Within DFT (r2SCAN), Nb on Hf's site next to S on O's site in monoclinic HfO2 in P21/c (remark: a level of Nb_Hf–S_O may be missing) is found to have a metastable (+6/+5) level relative to the valence band maximum of -0.58 eV, a metastable (+5/+4) level relative to the valence band maximum of 0.99 eV, a metastable (+4/+3) level relative to the valence band maximum of 0.00 eV, a metastable (+3/+2) level relative to the valence band maximum of 1.33 eV and a metastable (+2/+1) level relative to the valence band maximum of 0.61 eV. Within DFT (r2SCAN), the Y_Zr-F_i associate in monoclinic zirconium(IV) oxide (remark: Y_Zr–F_i can rearrange into a lower defect) is found to have a metastable (-1/-2) level relative to the valence band maximum of 0.93 eV.